First-principles data

AgBiO2 [P4mm] by DFT-PBEsol -> lattice parameter a 4.037 Å, lattice constant c 3.664 Å, density ρ 9.703 g/cm3, average nearest-neighbor distance ⟨d_NN⟩ 2.272 Å, shortest interatomic distance involving Bi 2.261 Å